Calculations on the band of the antisymmetric deformation of CH3 bonded to N (mixed with the antisymmetric deformation of CH3 bonded to Si; the lower in wavenumber of 2 such; 2 modes per cell) at the reacting site after the step SiMe3(NMe2) → SiMe3* + NMe2* on clean Ag(111) (1.2 nm² cell) with rev-vdW-DF2 (remark: such values missed their lab check in r2SCAN+rVV10; the product may have lower forms) yield a harmonic band position averaged over modes with intensities as weights of 1386 cm^-1.

Calculations on an In atom (bonded to 5 O; 2.86 Å from the defect) at interstitial H (charge +1; as a hydroxyl; nearest metals Zn at 2.2 Å, Zn at 2.6 Å, Ga at 2.7 Å, Ga at 2.8 Å and In at 2.9 Å) in amorphous 1:2:1 indium-gallium-zinc oxide with HSE06 on r2SCAN geometries (remark: such values missed their lab check, which had only other elements; a learned potential made the glass; the sign means little, as η is near 1) yield a C_Q (e²qQ/h) of ¹¹⁵In of 326 MHz.

With r2SCAN ΔSCF on r2SCAN+rVV10 geometries, we obtain for a C atom (in C6H18HfMgN3O; bonded to 3 H and N; one of 6 alike) of the adsorbed product of the step Mg-O-H* + Hf(NMe2)4 → Mg-O-Hf(NMe2)3* + HNMe2 (earlier: MgCp2 binds at O-H and loses Cp as CpH, then H2O replaces the grafted group's Cp with OH, releasing CpH) on α-cristobalite SiO2(101) with 4.9 single silanols per nm² (coverage 0.61 per nm²) (remark: not checked against measurements; the product may have lower forms) a C 1s CLS referenced to C bonded to 3 H and N in free Hf(NMe2)4, average of 8 like atoms of 0.52 eV, an initial-state effect on the C 1s CLBE shift, referenced to C bonded to 3 H and N in Hf(NMe2)4 vapor, mean over 8 such atoms of 0.88 eV and a ΔEFS for C 1s relative to C bonded to 3 H and N in gaseous Hf(NMe2)4, mean of 8 such atoms of -0.36 eV.

Calculations on a Ga atom (bonded to 4 O at 1.83 to 1.86 Å) in a-GaZnO (Ga:Zn = 1:1) (defect-free, quenched sample 7) with r2SCAN with semicore states (remark: such values missed their lab check; a learned potential made the glass) yield a ⁷¹Ga quadrupolar coupling constant C_Q of -8.4 MHz.

Calculations on the band of the Si-H stretch of SiH bonded to three Si (mixed with the antisymmetric Ge-H stretch of GeH3 bonded to Si; one mode per cell) at the reacting site after the step GeH4(g) → GeH3* + H* (at an adatom and the nearest rest atom (bare Si and bare Si)) on bare Si(111)-2×2 with adatoms (1.5 nm² cell) with rev-vdW-DF2 (remark: the product may have lower forms) yield a harmonic wavenumber of 2072 cm^-1.

Calculations on wz-AlN:Zn,Mo with 25% Zn and 8.33% Mo as percentages of all cation sites (stress-free, one quasi-random Al32Zn12Mo4N48 cell, uniform polarization reversal through the layered hexagonal structure) with HSE06 on r2SCAN+rVV10 geometries (remark: not checked against measurements; an electronic state is unsure; a structure has almost no gap, so the k-mesh may be too coarse; a structure wasn't relaxed in its final electronic state) yield a transition-state energy for polarization switching, relative to the initial polar state of 208.4 meV per formula unit.

Calculations on the F-for-O substitution in amorphous In-Ga oxide with 1 In to every 5 Ga (at an O site originally bonded to Ga at 1.82 Å, Ga at 1.85 Å, In at 2.13 Å) with HSE06 (relaxed in HSE06) (remark: a learned potential made the glass; not checked against measurements; one site in one model) yield a Fermi level, counted upwards from the conduction band minimum, at which the ion takes two electrons and parts into a neutral O vacancy and a distant ion (charge +1) of 0.16 eV.

With r2SCAN, we obtain for an O atom (bonded to 1 Ga and 2 Zn; 3.83 Å from the defect) at an O vacancy (charge 0; the missing O was bonded to 1 Ga and 3 Zn; nearest metals Zn at 1.5 Å, Ga at 2.2 Å, Zn at 2.4 Å, Zn at 2.6 Å and Ga at 3.1 Å) in amorphous 1:3:6 indium-gallium-zinc oxide (remark: not checked against measurements; a learned potential made the glass; it may ionize in a larger cell; with the core hole its sign may differ) an O 1s BE shift (initial state only) vs. mean O BE of the defect-free film of -0.24 eV and an initial-state O 1s core-level binding energy shift relative to the same atom in the defect-free structure of -0.28 eV.